PBE0-D3(BJ)//ωB97X-D3(BJ) run on RuH2F → RuHF + H (gas phase) (remark: not checked against measurements; a species has a lower, rearranged form; a ground state's spin is unsure) finished: bond dissociation energy at 0 K = 2.27 eV
ωB97M-V//ωB97X-D3(BJ) run on VH4 → VH3 + H (gas phase) (remark: not checked against measurements) finished: bond dissociation energy at 0 K = 1.62 eV
PBE0-D3(BJ)//ωB97X-D3(BJ) run on gas-phase dissociation SiCl3(OPh) → SiCl2(OPh) + Cl (remark: not checked against measurements) finished: bond dissociation energy at 0 K = 4.69 eV
PBE0-D3(BJ)//ωB97X-D3(BJ) run on gas-phase dissociation Ir(Me-amd)(CO) → Ir(Me-amd) + CO, Me-amd: N,N'-dimethylacetamidinato (remark: not checked against measurements) finished: bond dissociation energy at 0 K = 3.40 eV
ωB97M-V//ωB97X-D3(BJ) run on gas-phase dissociation MoCpH → MoH + Cp (remark: not checked against measurements; a ground state's spin is unsure) finished: bond dissociation energy at 0 K = 3.13 eV
CCSD(T)//ωB97X-D3(BJ) run on gas-phase SnH3(NCO) fragmentation yielding SnH3 and NCO (remark: not checked against measurements) finished: bond dissociation energy at 0 K = 3.94 eV
r2SCAN-D4//ωB97X-D3(BJ) run on gas-phase dissociation MoCl2(NMe2) → MoCl2 + NMe2 (remark: not checked against measurements) finished: bond dissociation energy at 0 K = 3.29 eV
ωB97M-V//ωB97X-D3(BJ) run on gas-phase dissociation BMe2(OtBu) → BMe2 + OtBu (remark: not checked against measurements) finished: bond dissociation energy at 0 K = 5.82 eV
ωB97M-V//ωB97X-D3(BJ) run on the gas-phase dissociation GeH2I → GeHI + H (remark: not checked against measurements) finished: bond dissociation energy at 0 K = 1.90 eV
PBE0-D3(BJ)//ωB97X-D3(BJ) run on the gas-phase dissociation SiClBr2I → SiClBrI + Br (remark: not checked against measurements) finished: bond dissociation energy at 0 K = 3.67 eV
PBE0-D3(BJ)//ωB97X-D3(BJ) run on PF2Cl → PFCl + F (gas phase) (remark: not checked against measurements) finished: bond dissociation energy at 0 K = 5.12 eV
B2GP-PLYP-D3(BJ)//ωB97X-D3(BJ) run on gas-phase dissociation MoCpMe2 → MoCpMe + CH3 (remark: not checked against measurements; a ground state's spin is unsure) finished: bond dissociation energy at 0 K = 2.24 eV
r2SCAN-D4//ωB97X-D3(BJ) run on TiOCl → TiCl + O (gas phase) (remark: not checked against measurements) finished: bond dissociation energy at 0 K = 7.06 eV
CCSD(T)//ωB97X-D3(BJ) run on gas-phase SiH2(PH3) fragmentation yielding SiH2 and PH3 (remark: not checked against measurements) finished: bond dissociation energy at 0 K = 0.94 eV
ωB97M-V//ωB97X-D3(BJ) run on the gas-phase dissociation VOCl3 → VOCl2 + Cl (remark: not checked against measurements; unsure, as CCSD(T) disagrees) finished: bond dissociation energy at 0 K = 3.02 eV
B2GP-PLYP-D3(BJ)//ωB97X-D3(BJ) run on gas-phase dissociation MeNH2 → CH2NH2 + H, parent molecule: methylamine (remark: not checked against measurements) finished: bond dissociation energy at 0 K = 3.83 eV
B2GP-PLYP-D3(BJ)//ωB97X-D3(BJ) run on the gas-phase dissociation EtSH → CH3CH2S + H, parent molecule: ethanethiol (remark: not checked against measurements) finished: bond dissociation energy at 0 K = 3.56 eV
r2SCAN-D4//ωB97X-D3(BJ) run on gas-phase dissociation AcOMe → CH3OCO + CH3, parent molecule: methyl acetate (remark: not checked against measurements) finished: bond dissociation energy at 0 K = 3.72 eV
ωB97M-V//ωB97X-D3(BJ) run on TaH2F3 → TaHF3 + H (gas phase) (remark: not checked against measurements) finished: bond dissociation energy at 0 K = 2.78 eV
B2GP-PLYP-D3(BJ)//ωB97X-D3(BJ) run on the gas-phase dissociation Ir(iPr-amd)(CO) → Ir(iPr-amd) + CO, iPr-amd: N,N'-diisopropylacetamidinato (remark: not checked against measurements) finished: bond dissociation energy at 0 K = 3.39 eV
B2GP-PLYP-D3(BJ)//ωB97X-D3(BJ) run on gas-phase dissociation ZnMe2(NCMe) → ZnMe(NCMe) + CH3, NCMe: acetonitrile (remark: not checked against measurements) finished: bond dissociation energy at 0 K = 3.09 eV
ωB97M-V//ωB97X-D3(BJ) run on the gas-phase dissociation Nb(NtBu)(OH) → Nb(OH) + NtBu (remark: not checked against measurements; a ground state's spin is unsure) finished: bond dissociation energy at 0 K = 5.22 eV
ωB97M-V//ωB97X-D3(BJ) run on the gas-phase dissociation AlCl(OEt) → Al(OEt) + Cl (remark: not checked against measurements) finished: bond dissociation energy at 0 K = 2.82 eV
CCSD(T)//ωB97X-D3(BJ) run on gas-phase dissociation nPrOH → CH3CH2CH2O + H, parent molecule: 1-propanol (remark: not checked against measurements) finished: bond dissociation energy at 0 K = 4.44 eV